Computed values

Q: What does DD-PBE0 on HSE06 geometries give for a boron-on-nitrogen antisite defect paired with an aluminum-on-boron substitution in h-boron nitride (P63/mmc, no. 194) (at the measured lattice, charge +3, spin 1/2, about Cs symmetry, nucleus: B with 3 N at 1.43 to 1.55 Å, 2.47 Å from the atom with the most spin)?
A: The a_iso(¹¹B) is 13.0 MHz, the dipolar hyperfine coupling T of ¹¹B (A∥ = a_iso + 2T) is -0.99 MHz, the ¹¹B quadrupolar coupling constant CQ is 3.59 MHz and the spin density integrated over the atom's Voronoi cell is 0.027 electrons.